Computed values

| Crystal | Space group | Functional | Result |
|---|---|---|---|
| GaBiSe | P3m1, No. 156 | r²SCAN+rVV10 | minimum Ga–Se interatomic distance 2.43 angstrom; minimum Bi–Ga interatomic distance 2.71 angstrom |
| ZnAu₂Hf | P6₃/mmc, No. 194 | r²SCAN | minimum Au–Zn interatomic distance 2.66 angstrom; minimum Hf–Au interatomic distance 2.87 angstrom |
| Pd₃As₂O₈ | P1̄, No. 2 | r²SCAN | minimum As–O interatomic distance 1.67 angstrom; minimum Pd–O interatomic distance 1.99 angstrom |
| BaPdAl2 | Cmcm | r²SCAN | minimum Pd–Al interatomic distance 2.56 angstrom; minimum Ba–Pd interatomic distance 3.23 angstrom |
| TlHP₂O₆ | P1̄, No. 2 | r²SCAN | minimum H–O interatomic distance 1.03 angstrom; minimum P–O interatomic distance 1.47 angstrom; minimum Tl–O interatomic distance 2.70 angstrom |
| PuYRbBr₆ | P3̄1c, No. 163 | r²SCAN+rVV10 | minimum Y–Br interatomic distance 2.81 angstrom; minimum Pu–Br interatomic distance 2.99 angstrom; minimum Rb–Br interatomic distance 3.36 angstrom |
| Ni2Mn3O8 | Pmn21 | r²SCAN+U | minimum Mn–O interatomic distance 1.83 angstrom; minimum Ni–O interatomic distance 1.89 angstrom |
| Fe₄ScAs₁₂ | Im3̄, No. 204 | r²SCAN | minimum Fe–As interatomic distance 2.34 angstrom; minimum Sc–As interatomic distance 3.08 angstrom |